Calculated properties

Task: estimate the GFN1-xTB (tight binding) result for SnSi3CGe3 in #6.
Answer: electronic density of states near the Fermi level (within about 0.2 eV) 0.263 states/eV per atom

Q: What does r2SCAN give for FeB-type manganese monoboride in #62 (FM)?
A: The electronic density of states near the Fermi level (within about 0.2 eV) is 0.210 states/eV per atom, the spin polarization ratio near the Fermi energy is -21.19 % and the largest on-site spin moment is 2.264 Bohr magnetons.

Q: What does r2SCAN give for YNi2Si2 in I4/mmm (+2% uniaxial strain along [001])?
A: The electronic density of states near the Fermi level (within about 0.2 eV) is 0.627 states/eV per atom.

Task: estimate the LDA result for ZrMo3C2N2 in #164 (under biaxial strain of +3% in the (11-20) plane).
Answer: electronic density of states near the Fermi level (within about 0.2 eV) 0.380 states/eV per atom

Q: What does PBEsol give for FeCoPt in #107 (remark: doubtful)?
A: The electronic density of states near the Fermi level (within about 0.2 eV) is 1.109 states/eV per atom.

Q: What does PBE+D3(BJ) give for MoReS3Se in #156 (uniaxially strained by +1.5% along [1-100])?
A: The electronic density of states near the Fermi level (within about 0.2 eV) is 0.445 states/eV per atom, the strain energy per atom is 2.067 meV per atom and the axial stress under uniaxial loading (tensile positive) is 2.409 GPa.

Task: estimate the PBE result for BaAl4 in #139 (under biaxial strain of +1.5% in the (001) plane).
Answer: electronic density of states near the Fermi level (within about 0.2 eV) 0.295 states/eV per atom

Q: What does r2SCAN give for LiInOTe in #25 (under biaxial strain of -1.6% in the (001) plane)?
A: The electronic density of states near the Fermi level (within about 0.2 eV) is 0.205 states/eV per atom and the average electron speed at the Fermi level is 4.986 10⁵ m/s.